First-principles data

PBEsol predicts that MgPbSnTe3 (P3m1) (+1.5% uniaxial deformation along [0001]) has an E(ε) − E(0) of 0.749 meV per atom and an axial stress under uniaxial loading (tensile positive) of 0.622 GPa. PET-OMat-S (machine-learned potential) gives AgCu8 (P-31m) (+0.5% uniaxial strain along [1-100]) an E(ε) − E(0) of 0.097 meV per atom and an axial stress under uniaxial loading (tensile positive) of 0.505 GPa. EAM (force field) predicts that Pd2Pt2Al (I4/mmm) (+3% uniaxial strain along [100]) has an E(ε) − E(0) of 6.153 meV per atom and an axial stress under uniaxial loading (tensile positive) of 4.006 GPa. r²SCAN gives ordered RbCuS0.5Te0.5 (Amm2) (+1.5% uniaxial deformation along [010]) an E(ε) − E(0) of 0.367 meV per atom and an axial stress under uniaxial loading (tensile positive) of 0.281 GPa. MACE-MPA-0 (machine-learned potential) predicts that MnPd5 (Amm2) (+1.5% uniaxial deformation along [100]) has an E(ε) − E(0) of 2.103 meV per atom and an axial stress under uniaxial loading (tensile positive) of 2.891 GPa. MACE-MPA-0 (machine-learned potential) predicts that tetragonal calcium titanium oxide perovskite (under uniaxial strain of +1.5% in the [110] direction, other dimensions fixed) has an E(ε) − E(0) of 2.330 meV per atom and an axial stress under uniaxial loading (tensile positive) of 4.249 GPa. MACE-MPA-0 (machine-learned potential) predicts that BaCu3O4 (Cmmm) (+1.5% uniaxial deformation along [001]) has an E(ε) − E(0) of 0.695 meV per atom and an axial stress under uniaxial loading (tensile positive) of 0.942 GPa. r²SCAN gives 51R-SiC (R3m) (+3.6% uniaxial strain along [0001], other dimensions held) an E(ε) − E(0) of 22.59 meV per atom and an axial stress under uniaxial loading (tensile positive) of 18.96 GPa.